Calculated properties

* Co(tmeda)Cl$_2$* + Al(CH$_3$)$_2$* → Co(tmeda)Cl* + Al(CH$_3$)$_2$Cl* on the Al/Co-terminated CoAl(110) surface, tmeda: tetramethylethylenediamine: harmonic transition-state theory on r2SCAN+rVV10//rev-vdW-DF2 (remark: the same calculation in rev-vdW-DF2 missed its lab check on barriers; the energy of spin polarization is rev-vdW-DF2's; may be too high, as its change with spin is borrowed; only an estimate, as no saddle converged; the slab's lower magnetic state isn't used) log10 k$_{fwd}$ (s⁻¹ per site, unit coverages) at 200 °C 11.0, log10 k$_{fwd}$ (s⁻¹ per site, unit coverages) at 300 °C 10.9, log10 k$_{fwd}$ (s⁻¹ per site, unit coverages) at 400 °C 10.8, log10(k$_{rev}$/s⁻¹) at 300 °C, per site at unit coverages 4.2